Calculated properties

transition-state theory on RPBE with PBEsol's prefactor predicts that a single Sn adatom at a B step (with a triangular microfacet) of Rh(111) (remark: the same calculation in r2SCAN+rVV10 missed its lab check on barriers) has a rate per path of descending the step by a hop (25 °C) of 8000 s⁻¹, a rate per path of descending the step by a hop (100 °C) of 350000 s⁻¹, a rate per path of descending the step by a hop (250 °C) of 2.7e+07 s⁻¹ and a rate per path of descending the step by a hop (400 °C) of 2.9e+08 s⁻¹.